Ga7P2AsSb4 (R3m, No. 160); DFT (PBEsol); cell volume per atom 25 A^3/atom